compound	space group	method	remark	result
BaMn2GeTe	I4mm	r2SCAN+rVV10	-	maximum local magnetic moment 3.97 μB; saturation magnetization 0.00 T; energy of the lowest non-ferromagnetic order relative to the ferromagnetic state -292 meV per magnetic atom
Mn3FeBeB3	Pm	r2SCAN meta-GGA	-	volume per atom 8.6 Å3/atom
Tl3VO4	Imm2	r2SCAN+rVV10	-	magnetization M 0.00 Bohr magnetons per atom
Ca4Hg3Fe2O10	R-3m	r2SCAN+U	-	calculated density 5.89 g/cm3; decomposition energy (negative if stable) 29 meV per atom
Li3Co3Te2O12	P-1	r2SCAN+U	the magnetic order is undecided	magnetization M 0.20 Bohr magnetons per atom
MgMn6In2Ga2Sn2	P6/mmm	r2SCAN meta-GGA	-	ΔEf -0.11 eV/atom
Na2CrMoO4	R-3m	r2SCAN+U	-	ΔEf -2.11 eV/atom
K3Zr2Cl9	P63/m	HSEsol	-	calculated band gap 1.77 eV
La2NiCoO6	R-3	r2SCAN+U	-	calculated density 7.12 g/cm3; decomposition energy (negative if stable) -15 meV per atom
Mg2NbN3	P-3m1	r2SCAN meta-GGA	-	ΔEf -1.02 eV/atom
Hf3Zr	R3m	r2SCAN meta-GGA	-	compression modulus 102 GPa
La2Os2I	P63/mmc	r2SCAN meta-GGA	-	ΔEf -0.70 eV/atom